DFT results

When CH3C(CH3)NCH adsorbed on Ni/Si-terminated NiSi(010) (axes b < a < c) is calculated with rev-vdW-DF2, the shortest bond from adsorbate C to surface Si is 1.89 Å, the shortest bond from adsorbate C to surface Ni is 2.19 Å, the shortest bond from adsorbate N to surface Si is 1.82 Å, the longest C-N bond length within the adsorbate is 1.48 Å and the longest C-C bond length within the adsorbate is 1.53 Å.